First-principles data

With r2SCAN+rVV10, we obtain for monoclinic (P21/c) Hf0.5Zr0.5O2 with Te on 6.25% of the cation sites (stress-free, one quasi-random Hf15Zr15Te2O64 cell) a CN_eff(Te) of 4.0, an average bond length of Te of 2.022 Å, a CN_eff(Hf) of 6.7, an average bond length of Hf of 2.131 Å, a CN_eff(Zr) of 6.7 and an average bond length of Zr of 2.142 Å.
Calculations on the 16-formula-unit anatase TiO2 supercell with 1 Te substituted for Ti (stress-free, space group C2) with r2SCAN+rVV10 (remark: not checked against measurements; functionals give different space groups) yield a CN_eff(Te) of 5.8, a largest tellurium shift from the ideal position of 0.01 Å and a largest oxygen shift from the ideal position of 0.22 Å.
Calculations on m-phase Hf0.5Zr0.5O2 (P21/c) with a tellurium content of 3.12% of all cations (stress-free, one quasi-random Zr16Hf15TeO64 cell) with r2SCAN+rVV10 yield a CN_eff(Te) of 4.1, an average bond length of Te of 2.033 Å, a CN_eff(Hf) of 6.7, an average bond length of Hf of 2.129 Å, a CN_eff(Zr) of 6.7 and an average bond length of Zr of 2.141 Å.
With r2SCAN+rVV10, we obtain for polar orthorhombic (Pca21) ZrO2 with Te on 6.25% of the cation sites (stress-free, one quasi-random Zr30Te2O64 cell) a CN_eff(Te) of 4.4, an average bond length of Te of 2.051 Å, a CN_eff(Zr) of 6.7, an average bond length of Zr of 2.149 Å, a CN_eff(O) of 3.3 and an average bond length of O of 2.143 Å.